Computed values

Task: estimate the DFT (r2SCAN) result for tetragonal Y₃AlN₄ (P4̄2₁c, tetragonal).
Answer: E_f -1.6 eV/atom

Q: What does r2SCAN+U give for orthorhombic Sr₄Ni₂O₇ (Cmce, orthorhombic)?
A: The E_f is -2.3 eV/atom.

Task: estimate the DFT (r2SCAN) result for orthorhombic SbAs (Pnma, orthorhombic).
Answer: E_f 0.0 eV/atom

Q: What does DFT (r2SCAN) give for V5Ru2Pt3 (P21/m)?
A: The E_f is -0.5 eV/atom.

Q: What does r2SCAN+U give for NaFe3O5 (F23)?
A: The E_f is -1.6 eV/atom.

Task: estimate the DFT (r2SCAN) result for CsInO2 (Pbca).
Answer: E_f -1.7 eV/atom

Task: estimate the DFT (r2SCAN) result for V2CrFe3Si2 (Pn-3m).
Answer: E_f -0.3 eV/atom

Q: What does DFT (r2SCAN) give for hexagonal ScNiSi (P6̄2m, hexagonal)?
A: The E_f is -0.8 eV/atom.